At the TASK level, Pb3Zn3S2Se4 [P3m1, No. 156] shows a CBM effective mass of 0.89 m_0.

According to GGA-PBEsol, Cs2ZnSi [Cmcm, No. 63] (remark: doubtful) has a CBM effective mass of 0.40 m_0.

At the GLLB-SC level, C2H8IN [C2/m, No. 12] (at 3 GPa) shows a CBM effective mass of 0.77 m_0.

According to r²SCAN, a two-dimensional crystal of Pb2SSe (-1.6% in-plane biaxial strain) has a CBM effective mass of 0.15 m_0.

At the TASK level, scheelite-type YVO4 [I41/a, No. 88] (remark: doubtful) shows a CBM effective mass of 3.53 m_0.

At the HSE level, Pb2Sc2O5 [P4/mmm, No. 123] shows a CBM effective mass of 0.28 m_0.

At the HSE06+D3 level, SO2 [Aea2, No. 41] (at 1 GPa) shows a CBM effective mass of 2.28 m_0.

According to GGA-PBEsol, scheelite-type BaWO4 (+6.75% shear, axes [001] and [110]) has a CBM effective mass of 1.66 m_0.

At the r²SCAN+D3(BJ) level, C12H6N2O2S2 [P21/c, No. 14] (at 4 GPa) (remark: doubtful) shows a CBM effective mass of 1.67 m_0.

According to r²SCAN, Ca2BiTaO6 [Fm-3m, No. 225] has a CBM effective mass of 0.62 m_0.

According to r²SCAN+D3(BJ), C10H4Cl2N2S [P-1, No. 2] (at 1.5 GPa) (remark: doubtful) has a CBM effective mass of 1.97 m_0.

At the rSCAN level, CsKSn2As2 [P3m1, No. 156] shows a CBM effective mass of 0.14 m_0.

At the r²SCAN+D4 level, BaP2O4H4 [Ccce, No. 68] (ε = +1% along [001], all other strain components zero) shows a CBM effective mass of 0.72 m_0.

At the r²SCAN level, Zn4HgSeTe4 [P1, No. 1] (+0.8% biaxial strain parallel to (001)) shows a CBM effective mass of 0.09 m_0.

According to BLYP, ScO2 [C2/m, No. 12] (+2.4% (001) biaxial strain, out-of-plane dimension fixed) has a CBM effective mass of 1.59 m_0.

According to HSE06+D3, Ge2H4O2SSe [Pc] (at 3 GPa) has a CBM effective mass of 0.64 m_0.